According to LAK on r2SCAN geometries, a Zn atom (bonded to 4 O; to 5 O without the defect; 3.67 Å from the defect) at interstitial H (charge -1; as H on metal; nearest metals Zn at 1.6 Å, Zn at 1.6 Å, Zn at 2.6 Å, Zn at 2.7 Å and Zn at 2.9 Å) in non-crystalline In-Zn oxide of metal composition In:Zn = 1:5 (remark: such values missed their lab check; a learned potential made the glass; the structure isn't a minimum in HSE06; usually not the lowest form at this charge; includes a lasting rearrangement of the glass) has a C_Q(⁶⁷Zn) of -7.3 MHz.

At the r2SCAN+rVV10 level, the band of the antisymmetric Mo-N stretch of N bonded to C and three Mo (the lower in wavenumber of 2 such; one mode per cell) at the reacting site after the step NMe2* → NMe* + CH3* (earlier: NMe2 is adsorbed alone) on clean Mo(110) surface (cell area 1.1 nm²) (remark: the product may have lower forms) shows an average interatomic distance in the bonds that stretch of 2.115 Å and a Cartesian force constant of the bonded pair projected onto the bond axis of 7.0 eV/Å².

According to ωB97M-V/C-PCM//B3LYP-D4, the aqueous cleavage of the Ge-H bond of GeH2(GeH3)-H (a cluster model of germanium) by HF with H3O⁺ (3 more waters included explicitly, 1 mol dm⁻³ etchant with its components already associated, proceeds directly with no adduct) (remark: this method missed its lab check; ωB97M-V's barriers for Ge and SiGe are far above those from measured etch rates) has an overall free-energy barrier ΔG‡ (25 °C, largest climb from the reactants or any earlier minimum) of 146.6 kJ mol⁻¹ and a per-bond log10 TST rate (rate in s⁻¹) for 1 M preassociated etchant at T = 25 °C of -12.9.

According to DD-r2SCAN, nitrogen on the oxygen site (N_{O}) in cassiterite (stannic oxide) (net magnetization 0 μB (q = +5), 1 μB (q = +4)) (remark: it has rearranged away from the named sites; the same atoms are lower as another defect; an unsure charge correction; such values missed their lab check) has a reorganization energy in charge state +5, from the optimized geometry of charge state +4 of 1.61 eV, a SHR in charge state +5, from the geometry of charge state +4 of 50, an effective phonon energy at charge +5, +5/+4 configuration coordinate of 28 meV, a reorganization energy in charge state +4, from the optimized geometry of charge state +5 of 1.71 eV, a SHR in charge state +4, from the geometry of charge state +5 of 52 and an effective phonon energy at charge +4, +5/+4 configuration coordinate of 30 meV.

According to r2SCAN+rVV10//rev-vdW-DF2, the elementary step CH₃CH₂OH* ⟶ CH₃CHOH* + H* on a Rh(111) surface precovered with hexafluoroacetylacetonate at 1.3 nm⁻² (1.57 nm² cell, hfac: hexafluoroacetylacetonate) (remark: not checked against measurements; the slab's lower magnetic state isn't used) has a ΔEr (each adsorbed species calculated separately) of -0.02 eV.

At the r2SCAN on r2SCAN+rVV10 geometries level, a surface N atom (bonded to 2 H and Al, and to In of the adsorbate; accepting an H bond from N, donating 2 H bonds to N; 0.1 Å above the adsorbate-free surface's top heavy atom) beside intact adsorbed InMe3 on (101̄0) surface of AlN with one NH₂ group bound to each outermost aluminum atom and one hydrogen atom to each outermost nitrogen atom (areal coverage of 1.08 per square nanometer) shows an atoms-in-molecules (AIM) charge on N in the ground state of -1.58 e and a final-state Bader charge of N, including the core-hole charge of -1.41 e.

At the optB88-vdW//rev-vdW-DF2 level, the reaction BHN(C(CH3)(NCH3))(CH3)* → Me-amd* + BH* on Co(0001) (Me-amd: N,N'-dimethylacetamidinate) (remark: the same calculation in rev-vdW-DF2 missed its lab check) shows a barrier height from the adsorbed reactant to the transition state of 0.82 eV.

At the r2SCAN ΔSCF on r2SCAN+rVV10 geometries level, a P atom (bonded to 3 O and C) of intact adsorbed BuPO3H2 on clean Ru(0001) surface (areal coverage of 0.63 per square nanometer) (remark: its lab check passed, but had no case like this) shows a binding energy of the P 2p3/2 photoemission line (zero at the Fermi level, calibrated using one measured line) of 133.92 eV.

At the HSE06 (relaxed in HSE06) level, the F_O defect in amorphous InGaZnO₄ (oxygen position formerly bound to gallium (1.89 Å), zinc (1.95 Å) and indium (2.12 Å)) (remark: a learned potential made the glass; not checked against measurements; one site in one model) shows a Fermi level, counted upwards from the conduction band minimum, at which the ion takes two electrons and parts into a neutral O vacancy and a distant ion (charge +1) of 0.72 eV.

According to finite-field PBEsol, those unreacted O-H bonds that were held in place (5 per cell) around the step O-H* + Ru(EtCp)(dmpd) → O-Ru(EtCp)* + Hdmpd (dmpd = 2,4-dimethylpentadienyl) on Q³ α-cristobalite SiO₂(101) surface (4.9 SiOH nm⁻²) (cell area 1.6 nm²) (remark: not checked against measurements; each bond is taken as a local mode) has a summed IR stretch intensity (before the step, E ⊥ surface) of 35 km/mol.

At the r²SCAN level, interphase-boundary diffusion of Cl along coincidence-matched Rh(111)/Al-terminated α-Al₂O₃(0001) (3:1 supercell match, relative rotation 30°, with the strain (-2.2% and -2.2%) applied to Al₂O₃) (remark: this method missed its lab check; an idealized interface; the cell's two interfaces act on each other across the thin layer) shows an activation energy Q for diffusion parallel to [1̄01], incl. any defect formation of 2.15 eV, an activation energy Q for diffusion parallel to [12̄1], incl. any defect formation of 2.15 eV, an activation energy difference relative to bulk diffusion, along the easiest direction of -0.59 eV and a lowest grain-boundary diffusion activation energy relative to bulk, including the segregation energy of -2.73 eV.

At the HSE level, interstitial Ta in Mg3CdTe4 (P-43m) (an ordered alloy) (remark: a lower state may be missing; spin-orbit coupling matters here, and is left out; less sure for a partly filled d or f shell; the host's gap may be too narrow; this method missed its lab check) shows a (+2/+1) double donor level above the valence band of 1.84 eV and a (+2/+1) double donor level below the conduction band of 0.92 eV.

According to r²SCAN, a near-interface P–H complex (P on the Si site) in HfO₂/Si(001) (distance from interface 1 0.4 Å, within Si, upper (001) face adjoining HfO₂) (remark: one site in one model; this method missed its lab check) has a phosphorus-hydrogen bond length, charge state 0 of 1.420 Å, a harmonic P-H stretching-mode wavenumber (q = 0) of 2308 cm-1, an anharmonic ν̃(P–H) stretch, charge state 0 of 2200 cm-1, a harmonic ν̃(P–D) for defect charge 0 of 1658 cm-1 and an anharmonic P-D stretching frequency, charge state 0 of 1603 cm-1.

According to HSE06 on r2SCAN+rVV10 geometries, non-polar orthorhombic (Pbcn) Hf0.5Zr0.5O2 with Se on 1.56% of the anion sites (stress-free, one quasi-random Hf16Zr16O63Se cell) (remark: not checked against measurements) has a theoretical band gap (counting any defect levels) of 4.73 eV.

At the LAK on r2SCAN geometries level, a Zn atom (bonded to 4 O; 3.46 Å from the defect) at interstitial H (charge -1; as a hydroxyl; nearest metals Zn at 2.6 Å, Zn at 2.6 Å, In at 2.6 Å, In at 2.6 Å and Ga at 2.7 Å) in a-In–Ga–Zn–O with cation ratio In:Ga:Zn = 5:1:3 (remark: such values missed their lab check; a learned potential made the glass; metals trap two of the electrons, and in HSE06 such forms are almost never as stable as charge +1; includes a lasting rearrangement of the glass) shows a C_Q(⁶⁷Zn) of -12.5 MHz.

According to LAK on r2SCAN geometries, an O atom (bonded to 1 In and 2 Ga at 1.82 to 2.15 Å) in amorphous In-Ga oxide (In:Ga = 1:5) (defect-free, quenched sample 4) (remark: such values missed their lab check; a learned potential made the glass) has a ¹⁷O quadrupole coupling constant (C_Q) of 5.62 MHz.